## RuB2-type OsB2, r2SCAN structure, axes a < c < b
r2SCAN + spin-orbit coupling results
G/A (ballistic) across (001): 0.429 ×10¹⁵ S/m²
G/A (ballistic) across (100): 0.415 ×10¹⁵ S/m²
G/A (ballistic) across (010): 0.508 ×10¹⁵ S/m²
G/A (ballistic) across (110): 0.433 ×10¹⁵ S/m²
G/A (ballistic) across (101): 0.434 ×10¹⁵ S/m²
G/A (ballistic) across (011): 0.483 ×10¹⁵ S/m²

## Hf3Ni2Si3 (Cmcm, no. 63), r2SCAN structure, axes a < b < c
LAK results
G/A (ballistic) across (111): 0.350 ×10¹⁵ S/m²

## YAgPb (P-62m, no. 189), r2SCAN structure
r2SCAN + spin-orbit coupling results
G/A (ballistic) across (0001): 0.0851 ×10¹⁵ S/m²
G/A (ballistic) across (10-10): 0.0529 ×10¹⁵ S/m²
G/A (ballistic) across (11-20): 0.0516 ×10¹⁵ S/m²
G/A (ballistic) across (10-11): 0.0791 ×10¹⁵ S/m²

## SrCu (P63/mmc), r2SCAN structure
r2SCAN + spin-orbit coupling results
remark: without dispersion, so weakly bound layers or chains may lie too far apart
G/A (ballistic) across (0001): 0.336 ×10¹⁵ S/m²
G/A (ballistic) across (10-10): 0.365 ×10¹⁵ S/m²
G/A (ballistic) across (11-20): 0.363 ×10¹⁵ S/m²
G/A (ballistic) across (10-11): 0.372 ×10¹⁵ S/m²

## ZrCu2P2 (P-3m1, no. 164), r2SCAN structure
r²SCAN results
G/A (ballistic) across (0001): 0.214 ×10¹⁵ S/m²
G/A (ballistic) across (10-10): 0.158 ×10¹⁵ S/m²
G/A (ballistic) across (11-20): 0.155 ×10¹⁵ S/m²
G/A (ballistic) across (10-11): 0.170 ×10¹⁵ S/m²

## Nb5Ga4 (P6_3/mcm, no. 193), r2SCAN structure
PBEsol results
G/A (ballistic) across (0001): 0.327 ×10¹⁵ S/m²
G/A (ballistic) across (10-10): 0.282 ×10¹⁵ S/m²
G/A (ballistic) across (11-20): 0.283 ×10¹⁵ S/m²
G/A (ballistic) across (10-11): 0.320 ×10¹⁵ S/m²

## Ni2Si (Pnma)
PBEsol results
remark: not checked against measurements
G/A (ballistic) across (001): 0.613 ×10¹⁵ S/m²
G/A (ballistic) across (100): 0.686 ×10¹⁵ S/m²
G/A (ballistic) across (010): 0.663 ×10¹⁵ S/m²
G/A (ballistic) across (110): 0.685 ×10¹⁵ S/m²
G/A (ballistic) across (101): 0.679 ×10¹⁵ S/m²
G/A (ballistic) across (011): 0.654 ×10¹⁵ S/m²

## CaPtIn (Pnma), r2SCAN structure, axes b < a < c
PBEsol results
G/A (ballistic) across (001): 0.359 ×10¹⁵ S/m²
G/A (ballistic) across (100): 0.400 ×10¹⁵ S/m²
G/A (ballistic) across (010): 0.544 ×10¹⁵ S/m²
G/A (ballistic) across (110): 0.535 ×10¹⁵ S/m²
G/A (ballistic) across (101): 0.389 ×10¹⁵ S/m²
G/A (ballistic) across (011): 0.517 ×10¹⁵ S/m²